Calculated properties

crystal	symmetry	system	theory	remark	result
CaMg2Sb2	C2/m, monoclinic	-	LDA	doubtful	mean electron mass 0.29 m_e
AlBe2CuTe4	I-42m, tetragonal	-	HISS	-	computed smallest direct gap 2.751 eV
BaCuInSn	R3m, rhombohedral	same cell size and shape as BaPdInSn	rev-vdW-DF2	-	density of states within about 0.2 eV of the Fermi level 0.545 states/eV per atom; mean Fermi velocity 4.172 10⁵ m/s
lithium magnesium borate	P-1, triclinic	same cell size and shape as LiCdBO3	PBEsol	without LO-TO splitting	top optical phonon 1215 cm-1
AuW	Cmme, orthorhombic	same cell size and shape as NbAu	r²SCAN	-	density of states within about 0.2 eV of the Fermi level 0.673 states/eV per atom; mean Fermi velocity 5.344 10⁵ m/s
Hg2Mn3S2Te3	R3m, rhombohedral	-	r²SCAN	not the ground state	density 5.735 g/cm³; mean distance to the nearest neighbour 2.594 Å; lattice constant a 4.361 Å; lattice constant c 53.42 Å; mean distance from the Mn site to its first shell of neighbours 2.635 Å
BaLaO6Sc2	Fm-3m, cubic	-	SevenNet-l3i5 (machine-learned potential)	-	shear modulus (Hill average) 59.16 GPa; Young's modulus (Hill average) 156.1 GPa; elastic constant C11 243.7 GPa; elastic constant C12 94.17 GPa; elastic constant C44 50.57 GPa; Poisson's ratio (Hill average) 0.319
RhV2	Fd-3m, cubic	-	PBEsol	-	energy of formation -0.20 eV/atom
CoMo4Ru3W2	Amm2, orthorhombic	-	PBEsol	-	computed band gap 0.00 eV
KS8	I-4m2, tetragonal	-	r²SCAN	-	density of states within about 0.2 eV of the Fermi level 0.439 states/eV per atom
In3P2Sb	Imm2, orthorhombic	same cell size and shape as In3P2As	r²SCAN	-	computed band gap 0.69 eV
Ga5P4Sb	R3m, rhombohedral	4.5 GPa	r²SCAN	-	volume 20.7 Å³/atom
In2GaP3	P3m1	-	r²SCAN	-	computed band gap 0.94 eV
AlAs3BGa	Imm2, orthorhombic	-	r²SCAN	-	lowest optical phonon at the zone centre (negative if imaginary) 85.19 cm⁻¹
InN6Sc2Y3	P3m1, trigonal	-	r²SCAN	-	computed smallest direct gap 1.396 eV
Al4AsSb3	P3m1	-	LAK	-	mean electron mass 0.16 m_e